Computed values

the reaction Mo(NH3)F4* → MoF4* + NH3* on Mo/N-terminated β-Mo2N(001) was studied in harmonic transition-state theory on rev-vdW-DF2 (remark: this method missed its lab check on barriers; the program warned about an electronic state; the barrier may be too low, as DFT didn't follow the whole path), where its log10 of the backward rate constant in s⁻¹ (300 °C, per site at unit coverages) equals 3.1. Within harmonic transition-state theory on r²SCAN+rVV10//rev-vdW-DF2, the reaction SiH4* → SiH3* + H* on Si-terminated C54-TiSi2(111) precovered with 3.7 N(CH3)2 per nm² (1.36 nm² cell) (remark: the same calculation in rev-vdW-DF2 missed its lab check on clean surfaces' barriers; the barrier may be far too high, as the top wasn't joined to the reactant; no saddle, as the path falls straight to the products) is found to have a log10 of the backward rate constant in s⁻¹ (300 °C, per site at unit coverages) of 5.9 and a log10 of the reaction probability per collision from the gas (300 °C, if the layer doesn't block it) of -4.9. the elementary step NiF2* → NiF* + F* on the Ni-terminated (100) surface of δ-Ni2Si (axes b < a < c) was studied in harmonic transition-state theory on rev-vdW-DF2 (remark: this method missed its lab check on barriers; no saddle, as the path falls straight to the products), where its log10 of the backward rate constant in s⁻¹ (300 °C, per site at unit coverages) equals 6.6. Within harmonic transition-state theory on optB88-vdW//rev-vdW-DF2, the reaction CH3OH* + O* → CH3O* + OH* on Mo(321) (remark: the same calculation in rev-vdW-DF2 missed its lab check on barriers; no saddle was found on the path) is found to have a log10 of the backward rate constant in s⁻¹ (300 °C, per site at unit coverages) of 4.1. the reaction SiCl2(CH3)2* → SiCl(CH3)2* + Cl* on W(110) was studied in harmonic transition-state theory on RPBE//rev-vdW-DF2, where its log10 of the backward rate constant in s⁻¹ (300 °C, per site at unit coverages) equals -5.9 and its log10 of the reaction probability per collision from the gas (300 °C) equals -13.2. Within harmonic transition-state theory on optB88-vdW//rev-vdW-DF2, SiH2CH2CHCH2* dissociation to SiHCH2CHCH2* + H* on the NiSi(111) surface exposing both Ni and Si (remark: the same calculation in rev-vdW-DF2 missed its lab check on barriers; the surface itself rearranges; the barrier may be too low, as DFT didn't follow the whole path) is found to have a log10 of the backward rate constant in s⁻¹ (300 °C, per site at unit coverages) of 3.9. the TiCl4* → TiCl3* + Cl* step on the Al-terminated γ-TiAl(110) slab was studied in harmonic transition-state theory on r²SCAN+rVV10//rev-vdW-DF2 (remark: the same calculation in rev-vdW-DF2 missed its lab check on barriers; the energy of spin polarization is rev-vdW-DF2's; the slab's lower magnetic state isn't used), where its log10 of the backward rate constant in s⁻¹ (300 °C, per site at unit coverages) equals 11.5. Within harmonic transition-state theory on RPBE//rev-vdW-DF2, the reaction Ru(EtCp)(dmpd)* + O* → Ru(CH3C(CH)CHC(CH2)CH3)(EtCp)* + OH* on Ru(0001) (dmpd: 2,4-dimethylpentadienyl) is found to have a log10 of the backward rate constant in s⁻¹ (300 °C, per site at unit coverages) of -8.6. the reaction cyclo[CH(SiI2)CHCHCHCH]* → (Cp)* + SiI2* on Si-terminated tetragonal MoSi2(112) was studied in harmonic transition-state theory on rev-vdW-DF2 (remark: this method missed its lab check on barriers; the surface itself rearranges; a pose with a barely broken bond is lower), where its log10 of the backward rate constant in s⁻¹ (300 °C, per site at unit coverages) equals 8.5. the surface reaction SiCl2N(C(CH3)(NCH3))(CH3)(ads) → Me-amd(ads) + SiCl2(ads) on RuSi(110) (CsCl structure type, Ru/Si termination) (Me-amd: N,N'-dimethylacetamidinate) was studied in harmonic transition-state theory on optB88-vdW//rev-vdW-DF2 (remark: the same calculation in rev-vdW-DF2 missed its lab check on barriers; a lower minimum than the products' lies just after the saddle), where its log10 of the backward rate constant in s⁻¹ (300 °C, per site at unit coverages) equals 11.1. Within harmonic transition-state theory on r²SCAN+rVV10//rev-vdW-DF2, the conversion of adsorbed N2H4 and adsorbed fluorine into adsorbed NH2NH and adsorbed HF on Rh(111) (remark: the same calculation in rev-vdW-DF2 missed its lab check on barriers; a lower minimum than the products' lies just after the saddle; the slab's lower magnetic state isn't used) is found to have a log10 of the backward rate constant in s⁻¹ (300 °C, per site at unit coverages) of 9.5. the reaction of adsorbed Si2H6 with adsorbed Br to form adsorbed SiH3SiH2 and adsorbed HBr on the Si-terminated (10-12) facet of TaSi2 was studied in harmonic transition-state theory on r²SCAN+rVV10//rev-vdW-DF2 (remark: the same calculation in rev-vdW-DF2 missed its lab check on barriers), where its log10 of the backward rate constant in s⁻¹ (300 °C, per site at unit coverages) equals 8.9. the reaction Cu(CF3C(O)CC(CF3)O)(vtms)* → Cu(vtms)* + CF3C(O)CC(CF3)O* on Cu(111) (vtms: vinyltrimethylsilane, SiC5H12) was studied in harmonic transition-state theory on RPBE//rev-vdW-DF2 (remark: a lower minimum than the products' lies just after the saddle; no saddle was found on the path), where its log10 of the backward rate constant in s⁻¹ (300 °C, per site at unit coverages) equals 11.3. Al(CH3)3Cl* + Rh(PF3)2* -> Rh(CH3)(PF3)2* + Al(CH3)2Cl* on Al/Rh-terminated RhAl (110) was studied in harmonic transition-state theory on optB88-vdW//rev-vdW-DF2 (remark: the same calculation in rev-vdW-DF2 missed its lab check on barriers; only an estimate, as no saddle converged; further bonds break past the saddle), where its log10 of the backward rate constant in s⁻¹ (300 °C, per site at unit coverages) equals 1.0. Within harmonic transition-state theory on rev-vdW-DF2, the conversion of adsorbed Ir(CH2CHCH2)(CO)3 and adsorbed oxygen into adsorbed Ir(CH2CCH2)(CO)3 and adsorbed OH on Ir(111) (remark: this method missed its lab check on barriers; the barrier may be far too high, as the path may not begin at the reactant's lowest pose) is found to have a log10 of the backward rate constant in s⁻¹ (300 °C, per site at unit coverages) of -0.2. the reaction HCHO* → CH2* + O* on Si-terminated PtSi(011) (axes b < a < c) was studied in harmonic transition-state theory on rev-vdW-DF2 (remark: this method missed its lab check on barriers; the surface itself rearranges), where its log10 of the backward rate constant in s⁻¹ (300 °C, per site at unit coverages) equals 5.8. the elementary step CH2CH2I* + * → C2H4* + I* on Co(0001) was studied in harmonic transition-state theory on r²SCAN+rVV10//rev-vdW-DF2 (remark: the same calculation in rev-vdW-DF2 missed its lab check on barriers; no saddle, as the path falls straight to the products; a reactant or product has no intact minimum), where its log10 of the backward rate constant in s⁻¹ (300 °C, per site at unit coverages) equals -4.8. Within harmonic transition-state theory on r²SCAN+rVV10//rev-vdW-DF2, the reaction Ti(N(CH3)2)3(Cp)* → Ti(CH3NCH2)(N(CH3)2)2(Cp)* + H* on Al-terminated Al3Ti(110) (remark: the same calculation in rev-vdW-DF2 missed its lab check on barriers; may include the slab's own magnetism) is found to have a log10 of the backward rate constant in s⁻¹ (300 °C, per site at unit coverages) of 5.2. loss of a C atom from COH* to the Al/Sc-terminated Al3Sc(111) surface, leaving OH* + C* was studied in harmonic transition-state theory on RPBE//rev-vdW-DF2 (remark: an adsorbed atom has sunk below the surface; no saddle, as the path falls straight to the products), where its log10 of the backward rate constant in s⁻¹ (300 °C, per site at unit coverages) equals -10.0. Within harmonic transition-state theory on optB88-vdW//rev-vdW-DF2, the reaction Al(C2H5)2(Cp)* → Al(C2H5)(Cp)* + C2H5* on Al-terminated θ-CuAl2(001) (remark: the same calculation in rev-vdW-DF2 missed its lab check on barriers; a bond is so stretched that an adsorbate may be little more than its pieces) is found to have a log10 of the backward rate constant in s⁻¹ (300 °C, per site at unit coverages) of 6.2. the reaction Co(iPr-amd)2* → Co(CH3CH(CH3)NC(CH3)NC(CH3)CH3)(iPr-amd)* + H* on Co/Si-terminated CoSi(100) (iPr-amd: N,N'-diisopropylacetamidinate) was studied in harmonic transition-state theory on r²SCAN+rVV10//rev-vdW-DF2 (remark: the same calculation in rev-vdW-DF2 missed its lab check on barriers; the energy of spin polarization is rev-vdW-DF2's; may be bound too weakly, as this method favours another spin; the slab's lower magnetic state isn't used), where its log10 of the backward rate constant in s⁻¹ (300 °C, per site at unit coverages) equals 9.9 and its log10 of the reaction probability per collision from the gas (300 °C) equals 0.0.